Crystal; Space group; Functional; Remark; Highest zone-center phonon [cm⁻¹]
TiSiC2; P3m1, No. 156; MACE-MPA-0 (machine-learned potential); without LO-TO splitting; 696
Ba3Sr2Bi3; P-4m2, No. 115; MACE-MPA-0 (machine-learned potential); without LO-TO splitting; 106